C on Si's site near the interface of SiO2 on 4H-SiC(1-100), 1.3 Å into the 4H-SiC from interface 2, at a site bonded to 3 C + 1 O | HSE (remark: one site in one model; shallow levels aren't counted) | stable charge across the gap of 4H-SiC 0.00 e